Computed values

BiOI (space group #139) by r2SCAN, of the electrons alone → birefringence magnitude 0.590, refractive index n 2.438
ordered Ge0.875Si0.125 (space group #215) by r2SCAN, of the electrons alone, at long wavelengths → birefringence magnitude 0.000, refractive index n 3.944
sulvanite VCu3S4 (space group #215) by r2SCAN, of the electrons alone, at long wavelengths → birefringence magnitude 0.000, refractive index n 2.645
HgTl2Br4 (space group #4) by r2SCAN, of the electrons alone → birefringence magnitude 0.100, refractive index n 2.126